DFT results

gallium monosulfide (GaS), freestanding sheet / rev-vdW-DF2 / electron affinity 3.93 eV
BiSbS₃, freestanding sheet, two layers, turned 180°, S over Bi / PBE+D3(BJ) (remark: doubtful) / electron affinity 5.26 eV
GeBi₂Te₄, freestanding sheet, two layers, turned 180°, Te over a deeper Te / LDA (remark: doubtful) / electron affinity 4.47 eV
Bi₂Te₂S, freestanding sheet, two layers, turned 180°, Te over Te / PBE+D3(BJ) / electron affinity 4.43 eV
MoSeTe, freestanding sheet, two layers, turned 180°, Te over Mo / HSE06 (remark: doubtful) / electron affinity 4.72 eV
Bi₂SeTe₂, freestanding sheet, two layers, parallel, Te over Bi / PBE+D3(BJ) / electron affinity 4.48 eV
tungsten(IV) sulfide (WS₂), freestanding sheet / PBE+D3(BJ) / electron affinity 3.73 eV
indium(II) sulfide (InS), freestanding sheet / r2SCAN+D3(BJ) / electron affinity 4.41 eV
Sb₂Se₂Te, freestanding sheet / HSE06 (remark: doubtful) / electron affinity 4.06 eV
InGaSeTe, sheet, two layers, parallel, Se over Te / PBE0@PBE (remark: doubtful) / electron affinity 3.94 eV
tungsten(IV) selenide (WSe₂), freestanding sheet, two layers, turned 180°, Se over a hollow / PBE / electron affinity 3.50 eV
boron antimonide (BSb), freestanding sheet / SCAN / electron affinity 4.19 eV
cadmium dichloride (CdCl₂), freestanding sheet, two layers, parallel, Cl over a deeper Cl / PBE+D3(BJ) / electron affinity 4.23 eV
WSTe, freestanding sheet, two layers, parallel, S over W / HSE06 (remark: doubtful) / electron affinity 2.93 eV
GaSe, sheet, two layers, turned 180°, Se over a hollow / HSE06 / electron affinity 3.46 eV
BiSbTe₃, freestanding sheet, two layers, turned 180°, Te over Te / PBE+D3(BJ) (remark: doubtful) / electron affinity 4.30 eV
ZrSeTe, sheet, two layers, turned 180°, Te over Zr / PBE+D3(BJ) (remark: doubtful) / electron affinity 5.20 eV
BiSbSeTe₂, freestanding sheet, two layers, parallel, Te over Te / optB86b-vdW (remark: doubtful) / electron affinity 4.51 eV
indium(II) selenide (InSe), freestanding sheet, two layers, parallel, Se over Se / r2SCAN+rVV10 / electron affinity 4.38 eV
WSeTe, freestanding sheet, two layers, parallel, Se over W / PBE+D3(BJ) (remark: doubtful) / electron affinity 3.15 eV
molybdenum(IV) telluride (MoTe₂), freestanding sheet / rev-vdW-DF2 / electron affinity 3.97 eV
Tl2O, sheet, two layers, turned 180°, Tl over Tl / r²SCAN / electron affinity 3.91 eV
stannic selenide (SnSe₂), freestanding sheet, two layers, turned 180°, Se over Se / PBE+D3(BJ) / electron affinity 5.32 eV
GeSb2Te4, sheet, two layers, turned 180°, Te over Te / rev-vdW-DF2 (remark: doubtful) / electron affinity 4.39 eV
ordered In₀.₅Ga₀.₅Se, freestanding sheet, two layers, parallel, Se over In / r2SCAN+D3(BJ) (remark: doubtful) / electron affinity 4.65 eV
VPO3, sheet, two layers, parallel, O over a deeper O / PBE+D3(BJ) (remark: doubtful: the cells may be in different spin or electronic states, so their differences needn't come from the stated change) / electron affinity 4.23 eV
ordered In₀.₅Ga₀.₅S, freestanding sheet, two layers, turned 180°, S over a hollow / r2SCAN+D3(BJ) (remark: doubtful) / electron affinity 4.76 eV
moly disulfide (MoS₂), freestanding sheet, two layers, turned 180°, S over a hollow / HSE03 / electron affinity 4.06 eV
ZrAsBr, freestanding sheet / r²SCAN (remark: doubtful) / electron affinity 3.50 eV
molybdenum(IV) selenide (MoSe₂), freestanding sheet, two layers, turned 180°, Se over Se / rev-vdW-DF2 / electron affinity 4.13 eV
CdI2, sheet, two layers, parallel, I over I / HSE06@PBE / electron affinity 3.63 eV
Ga2TeSe, sheet / LDA (remark: doubtful) / electron affinity 4.29 eV